Computed values

| Compound | Space group | Theory | Volume [Å³ per atom] |
|---|---|---|---|
| trigonal Ta$_{2}$Na$_{3}$SbO$_{9}$ | #164 | LDA | 12 |